Formula	Case	Functional	Remark	W 4f7/2 binding energy (referenced to the Fermi level, calibrated to one measured line) [eV]	Binding energy offset of the tungsten 4f7/2 photoemission peak from the substrate's own peak [eV]
clean (110) surface of tungsten	surface W atom (bonded to 10 W, and to N of the adsorbate; 0.1 Å above the adsorbate-free surface's top heavy atom) beside intact adsorbed trimethyl(pyrrolidino)silane, coverage 0.88 per nm²	PBEsol ΔSCF on r2SCAN+rVV10 geometries	its lab check passed, but had no case like this	31.36	-0.03